[DFT (PBEsol)] Au2CoSn in Fm-3m, cubic (remark: not the ground state; doubtful): magnetic moment = 0.4 μB per atom